First-principles data

HISS predicts that an O vacancy with added SH near the interface of amorphous SiO2 on amorphous InGaZnO4 (model 2) (0.5 Å into the amorphous InGaZnO4 from interface 1) (remark: one site in one model; includes a wider rearrangement of the stack; a lower structure may be missing; the passivant doesn't stay bonded at the defect; not checked against measurements) has a binding energy (positive if bound) relative to a free SH radical (Fermi level at the VBM of amorphous InGaZnO4) of 0.85 eV and a binding energy (positive if bound) relative to a free SH radical (Fermi level at mid-gap of amorphous InGaZnO4) of 2.63 eV.